DFT results

Compound; Case; Theory; Shortest adsorbate–surface O–Al distance [Å]; Shortest hydrogen-to-acceptor distance, O-H···O, with the H from the adsorbate [Å]; Largest change in O-H bond length on adsorption [Å]; Largest change in C-O bond length on adsorption [Å]
EtOH adsorbed on hydroxylated α-Al2O3(1-102), with 4.1 terminal OH and 4.1 bridging OH per nm²; 0.82 intact molecules per nm²; r²SCAN+rVV10; 1.93; 1.54; 0.064; 0.037